Computed values

crystal  case  method  remark  Arrhenius activation energy of the surface reaction starting from the adsorbed state at 250 °C [eV]  log k (base 10, k in s⁻¹) for the surface reaction from the adsorbed state at 250 °C  common logarithm of the rate coefficient for the reverse process (per second) at 250 °C  log10 of the reaction probability per impingement at T = 250 °C
methylated amorphous SiO2 (a model of SiOCH), with 2.8 Si-CH3 and 1.4 OH per nm²  reaction OH* + CF3COOH → O2CCF3* + H2O, 1.45 nm² cell, gas at 10 Pa  transition-state theory on ωB97M-V//r²SCAN+rVV10  r2SCAN+rVV10 missed its lab check on sticking probabilities; one patch of a glass that a learned potential made; the slab may have a lower form  0.98  2.8  4.9  -8.1